First-principles data

Pt4Ge in Cmmm by LDA → D(E) averaged from about 0.4 eV below to about 0.4 eV above EF 0.590 states/eV per atom
BaSr2MgO in P4/mmm by vdW-DF → D(E) averaged from about 0.4 eV below to about 0.4 eV above EF 0.639 states/eV per atom, Voigt–Reuss–Hill shear modulus 19.86 GPa, Young's modulus (Voigt–Reuss–Hill average) 49.87 GPa, highest Gamma-point phonon wavenumber of the calculated cell 215.0 cm^-1, Voigt-Reuss-Hill Poisson ratio ν_VRH 0.256, longitudinal wave velocity of the polycrystalline aggregate 4.076 km s⁻¹
Mg2B2C in C2/m by MS1 (remark: doubtful) → D(E) averaged from about 0.4 eV below to about 0.4 eV above EF 0.143 states/eV per atom
Sr5CaAg4Hg2 in C2/m, keeping the Sr5CaAg4Zn2 lattice by r2SCAN+SOC → D(E) averaged from about 0.4 eV below to about 0.4 eV above EF 0.668 states/eV per atom
Nb4S3Se5 in P3m1, +2.4% axial strain in the [1-100] direction by rVV10 → D(E) averaged from about 0.4 eV below to about 0.4 eV above EF 0.751 states/eV per atom, energy relative to the unstrained structure 4.895 meV per atom, stress along the uniaxial loading direction (positive for tension) 2.861 GPa
Ag6CuNiIn4 in Cm by BLYP (remark: doubtful) → D(E) averaged from about 0.4 eV below to about 0.4 eV above EF 0.336 states/eV per atom
V4Ir6AlIn in I4/mmm by HISS → D(E) averaged from about 0.4 eV below to about 0.4 eV above EF 0.614 states/eV per atom
La3Pt6CuAu2 in C2/m by GGA-PBEsol → D(E) averaged from about 0.4 eV below to about 0.4 eV above EF 0.313 states/eV per atom, Voigt–Reuss–Hill shear modulus 27.59 GPa, Young's modulus (Voigt–Reuss–Hill average) 77.88 GPa, highest Gamma-point phonon wavenumber of the calculated cell 170.6 cm^-1, energy relative to the composition-weighted average of LaPt2Au and LaPt2Cu in their P4/mmm forms 3.551 meV per atom, Voigt-Reuss-Hill Poisson ratio ν_VRH 0.411
rhodium monoarsenide in Pnma by r²SCAN → D(E) averaged from about 0.4 eV below to about 0.4 eV above EF 0.442 states/eV per atom
Mg3AlB8 in P6/mmm by GGA-PBEsol → D(E) averaged from about 0.4 eV below to about 0.4 eV above EF 0.194 states/eV per atom, Voigt–Reuss–Hill shear modulus 136.0 GPa, Young's modulus (Voigt–Reuss–Hill average) 319.4 GPa, elastic constant C11 498.0 GPa, elastic constant C12 64.44 GPa, elastic constant C13 12.41 GPa
Ta8Ni3C in P422 by r2SCAN+rVV10 → D(E) averaged from about 0.4 eV below to about 0.4 eV above EF 0.711 states/eV per atom
SnZr3STe7 in P3m1, -1.2% biaxial strain in the (0001) plane by rVV10 → D(E) averaged from about 0.4 eV below to about 0.4 eV above EF 0.418 states/eV per atom, energy relative to the unstrained structure 2.503 meV per atom, direction-averaged in-plane stress σip (positive for tension) -0.983 GPa
CaTaO3 in Imma by GAM → D(E) averaged from about 0.4 eV below to about 0.4 eV above EF 0.364 states/eV per atom
AlB2-type hafnium diboride in P6/mmm by r²SCAN → D(E) averaged from about 0.4 eV below to about 0.4 eV above EF 0.090 states/eV per atom, free-carrier plasma energy averaged over all directions 4.822 eV, ab-plane unscreened plasma frequency 4.895 eV, Drude plasma energy ħω_p along the c axis 4.672 eV, product of resistivity and electron mean free path, averaged over directions 21.81 10⁻¹⁶ Ω m², ρ0λ within the basal plane 21.18 10⁻¹⁶ Ω m²
BaSrCaRuO6 in I-4 by r²SCAN → D(E) averaged from about 0.4 eV below to about 0.4 eV above EF 0.329 states/eV per atom, spin polarization near EF 97.96 %, highest Gamma-point phonon wavenumber of the calculated cell 749.4 cm^-1, highest spin moment of any atom 1.203 Bohr magnetons
Ir2AuZn3 in P4/mmm by r²SCAN → D(E) averaged from about 0.4 eV below to about 0.4 eV above EF 0.331 states/eV per atom
TiTaSi in I4/mmm by TM → D(E) averaged from about 0.4 eV below to about 0.4 eV above EF 0.594 states/eV per atom
Ta8Co2SiGe in P422 by GGA-PBEsol → D(E) averaged from about 0.4 eV below to about 0.4 eV above EF 0.830 states/eV per atom, Voigt–Reuss–Hill shear modulus 104.1 GPa, Young's modulus (Voigt–Reuss–Hill average) 271.5 GPa, highest Gamma-point phonon wavenumber of the calculated cell 435.7 cm^-1, energy relative to the composition-weighted average of Ta4CoSi and Ta4CoGe in their I422 forms -2.379 meV per atom, Voigt-Reuss-Hill Poisson ratio ν_VRH 0.304
Pd6CuAu2Zn3 in Cmmm, pressurized to 10 GPa by BLYP → D(E) averaged from about 0.4 eV below to about 0.4 eV above EF 0.258 states/eV per atom
TaNb3V in Cm by vdW-DF-cx → D(E) averaged from about 0.4 eV below to about 0.4 eV above EF 1.468 states/eV per atom
Nb2Au in P-1 by GGA-PBEsol → D(E) averaged from about 0.4 eV below to about 0.4 eV above EF 0.900 states/eV per atom, highest Gamma-point phonon wavenumber of the calculated cell 225.4 cm^-1
SrCa3Pb6Ga2 in R3m, keeping the SrCa3Mg6Ga2 lattice by r2SCAN+SOC (remark: doubtful) → D(E) averaged from about 0.4 eV below to about 0.4 eV above EF 0.425 states/eV per atom
AgSn in P2/m by HISS → D(E) averaged from about 0.4 eV below to about 0.4 eV above EF 0.292 states/eV per atom
Cr5NiPt2N2 in I4/mmm by r2SCAN+rVV10 → D(E) averaged from about 0.4 eV below to about 0.4 eV above EF 0.932 states/eV per atom, spin polarization near EF 27.11 %, highest spin moment of any atom 2.587 Bohr magnetons